Calculated properties

BeZnGe2As4 (I-42m), temperature: 750 by r2SCAN+rVV10 => τ_4ph⁻¹/τ_tot⁻¹ for heat-carrying modes (r2SCAN-BTE, T = 750 K) 18.3 %, Λ50 at 750 K (phonon BTE, r2SCAN) 89.2 nm